Si0.5Ge0.5(100)-(2×1) with one H on each dimer atom, then O added at 6.5 per nm², recoil ejection of O from the surface, kick along the outward normal to the O atom, which has 1 O-Ge and 1 O-Si bonds to the surface and lies 1.23 Å below the highest atom, 1.22 nm² cell at 0 K, one trajectory after a recoil of 11.4 eV
functional: r2SCAN molecular dynamics
outward normal displacement of O at t = 4.67 fs: 0.54 angstrom
outward normal displacement of O at t = 9.81 fs: 1.07 angstrom
outward normal displacement of O at t = 14.9 fs: 1.51 angstrom
outward normal displacement of O at t = 22.41 fs: 2.03 angstrom
outward normal displacement of O at t = 31.24 fs: 2.51 angstrom
outward normal displacement of O at t = 44.22 fs: 3.01 angstrom